First-principles data

Task: estimate the LAK ΔSCF on r2SCAN geometries result for a Ga atom (neighbours O at 1.82, 1.86, 1.90 and 1.91 Å; nearest metal In at 3.03 Å) in low-density a-InGaZnO4 (ρ = 5.53 g/cm³) (defect-free, quenched sample 4) (remark: not checked against measurements; a learned potential made the glass).
Answer: Ga 2p core-level shift (CLS) from the mean Ga binding energy in the pristine film 0.24 eV

Q: What does HSE06 ΔSCF on r2SCAN geometries give for Hf on Ga's site in beta-Ga2O3 (C2/m) (charge +1, on the Ga site with 6 O at 1.94 to 2.07 Å, atom: Ga with 6 O at 1.92 to 2.13 Å, 3.1 Å from the defect) (remark: such values missed their lab check, which had only other elements)?
A: The Ga 2p core-level shift relative to the same site in the perfect crystal is 0.48 eV and the Ga 2p core-level shift with respect to the site-averaged pristine bulk value is 0.44 eV.